{"compound": "LaGa0.75Sc0.25O3/PbHf0.5Ti0.5O3 heterojunction grown on LaGa0.75Sc0.25O3(001)", "method": "a dielectric-dependent hybrid + SOC", "remark": "this method failed a lab check: barrier for electrons", "electron barrier from LaGa0.75Sc0.25O3 into PbHf0.5Ti0.5O3 [eV]": -2.277}
{"compound": "Al0.75Ga0.25N/In0.0625Ga0.9375N heterojunction grown on GaN(0001)", "method": "HSE06 + SOC", "electron barrier from Al0.75Ga0.25N into In0.0625Ga0.9375N [eV]": -1.076, "calculated bandgap of Al0.75Ga0.25N [eV]": 4.544, "calculated bandgap of In0.0625Ga0.9375N [eV]": 2.962}
{"compound": "BiInO3 (100) (Pna2_1)/ZnSe (110) (F-43m) junction", "method": "r2SCAN+rVV10 with HSE06 band edges", "hole barrier from BiInO3 into ZnSe [eV]": -1.66}
{"compound": "Fm-3m Ag(111) on Fd-3m Ca2Ta2O7(110)", "method": "r2SCAN+rVV10 with HSE06 band edges", "remark": "this method failed a lab check: a barrier's change between two metals on one substrate", "n-SBH [eV]": 1.64, "p-SBH [eV]": 2.07}
{"compound": "Tl (0001) bonded to PbF2 (110) (fluorite structure)", "method": "r2SCAN+rVV10", "remark": "this method failed a lab check: a work of adhesion's change between two substrates", "interfacial work of separation [J/m²]": 0.36, "min(W_sep, 2γ_metal) [J/m²]": 0.36, "contact angle (CA) [deg]": 103}
{"compound": "TiSi2 (010) (Cmcm) on a HoAs (100) (Fm-3m) substrate", "method": "r2SCAN+rVV10", "interfacial work of separation [J/m²]": 1.72, "minimum distance across the interface d_min [Å]": 2.55, "contact potential difference [eV]": -0.35}
{"compound": "ErSi/Ge (110) stack", "method": "r2SCAN with HSE06 band edges", "remark": "4f levels left out", "n-SBH [eV]": 0.44, "p-SBH [eV]": 0.22}
{"compound": "Nb2AlC/GaP (100) stack", "method": "r²SCAN", "interfacial energy [J/m²]": 0.43}
{"compound": "Te2O5 (001) (P2_1)/CsH (100) (Fm-3m) junction", "method": "r2SCAN+rVV10 with HSE06 band edges", "hole barrier from Te2O5 into CsH [eV]": -0.56, "electron barrier from CsH into Te2O5 [eV]": -0.45}
{"compound": "Os/Ga2AsSb (110) stack", "method": "r2SCAN with HSE06 band edges", "remark": "this method failed a lab check: a barrier's change between two contacts on one III–V crystal; this method failed a lab check: a barrier's change between two nitrides or other such compounds on Si or Ge", "n-SBH [eV]": 0.15, "p-SBH [eV]": 0.26}
{"compound": "crystalline WN on amorphous Al2O3 with 2 O/nm² between them", "method": "r²SCAN", "remark": "a learned potential made the glass; this method failed its lab check", "gate electrode EWF [eV]": 4.414}
{"compound": "HfIr3 on β-Ga2O3(100)", "method": "r²SCAN", "interfacial energy [J/m²]": 0.75}
{"compound": "Ge in place of Si at the interface of C49-TiSi2(010) on Si(001)", "system": "1.69×10¹⁴ per cm²", "method": "r²SCAN", "remark": "the contact is strongly strained; an idealized interface; this method failed its lab check", "−E_seg for a dopant on the Si site in bulk C49-TiSi2, with E_seg = E(main interface site) − E(bulk) [eV]": 0.49}
{"compound": "MoP2 (010) (Cmc2_1) on an InGaN2 (100) (Pmc2_1) [wurtzite (11-20)] substrate", "method": "r2SCAN+rVV10", "minimum distance across the interface d_min [Å]": 1.66, "interface dipole potential step ΔV [eV]": 0.02}
{"compound": "CoGa3 (111) (P4_2/mnm) on a SmRh (111) (Pm-3m) substrate", "method": "r2SCAN+rVV10", "interfacial work of separation [J/m²]": 3.29, "minimum distance across the interface d_min [Å]": 2.39, "contact potential difference [eV]": 0.37}
{"compound": "Pm-3n V3Ge(100) on P3121 GeO2(10-11)", "method": "r2SCAN+rVV10", "remark": "this method failed a lab check: work of separation", "interfacial work of separation [J/m²]": 2.68}
{"compound": "P-1 In4Sn3O12(001) on R-3c Al2O3(0001)", "method": "r2SCAN+rVV10", "interfacial work of separation [J/m²]": 1.86, "minimum distance across the interface d_min [Å]": 1.77, "interface dipole potential step ΔV [eV]": 0.42}
{"compound": "Pb (110) (Fm-3m) on an InGaAs2 (100) (P-4m2) [zincblende (110)] substrate", "method": "r2SCAN+rVV10", "minimum distance across the interface d_min [Å]": 2.81, "interface dipole potential step ΔV [eV]": -0.78}
{"compound": "HfMo2 (100) (Fd-3m) on a TiP2S6 (100) (Fdd2) substrate", "method": "r2SCAN+rVV10", "minimum distance across the interface d_min [Å]": 2.32, "interface dipole potential step ΔV [eV]": -1.71}
{"compound": "GeSe (100) (Pnma)/Ca4Bi2O (001) (I4/mmm) junction", "method": "r2SCAN+rVV10 with HSE06 band edges", "hole barrier from GeSe into Ca4Bi2O [eV]": -0.94, "electron barrier from Ca4Bi2O into GeSe [eV]": -0.53}
{"compound": "Ti3Ir/Si (111) stack", "method": "r2SCAN with HSE06 band edges", "remark": "this method failed its lab check", "n-SBH [eV]": 0.33, "p-SBH [eV]": 0.79}
{"compound": "CaMg2/H-terminated diamond (111) stack", "method": "r²SCAN", "interfacial energy [J/m²]": -0.36}
{"compound": "Ga2AsP (001) (P-4m2) [zincblende (100)]/Sr4As2O (001) (I4/mmm) junction", "method": "r2SCAN+rVV10 with HSE06 band edges", "hole barrier from Ga2AsP into Sr4As2O [eV]": 0.21, "electron barrier from Sr4As2O into Ga2AsP [eV]": 0.22}
{"compound": "SrNbO3 (100) (Pnma) on a Si3Ge (112) (P-4m2) [diamond structure (110)] substrate", "method": "r2SCAN+rVV10", "remark": "this method failed a lab check: work of separation", "interfacial work of separation [J/m²]": 2.09}